formula & symmetry & case & method & remark & surface energy [J/m²] \\
\hline
Ta4WCr (110) surface & No. 123 & 4.5-Å-thick slab & DFT-PBEsol & - & 2.87 \\
Y4N3 & I4/mmm & (100) surface, 12.2 Å film & DFT-PBEsol & - & 1.05 \\
Hf4AuGaN2 & P-6m2 & (11-20) surface, 4.8 Å film & MACE-MPA-0 (machine-learned potential) & - & 1.62 \\
BaAgSi (100) surface & No. 71 & 8.9-Å-thick slab & DFT-r2SCAN & - & 0.76 \\
Ti4AuC2Sb (11-20) surface & No. 187 & 4.7-Å-thick slab & DFT-PBEsol & - & 2.10 \\
Hf2NiC (001) surface & No. 63 & 10.1-Å-thick slab & DFT-HSE06 & doubtful: it includes the strain energy of another functional's geometry & 2.61 \\
MgTiZn2 (110) surface & No. 225 & 4.5-Å-thick slab & DFT (LDA) & doubtful: it includes the strain energy of another functional's geometry & 1.29 \\
In3Al2P4As (010) surface & No. 44 & 8.1-Å-thick slab & BEEF-vdW & doubtful: it includes the strain energy of another functional's geometry & 0.73 \\